Simulation summary

According to r²SCAN+rVV10, a surface Pt atom (bonded to 9 Pt, and to S of the adsorbate; 0.1 Å above the adsorbate-free surface's top heavy atom) beside intact adsorbed EtSH on bare Pt(111) (coverage 0.94 per nm²) has a min. Pt-Pt bond distance of 2.81 Å, a maximum Pt–Pt bond length of 2.88 Å and a substrate–adsorbate bond distance d(Pt–S) of 2.27 Å.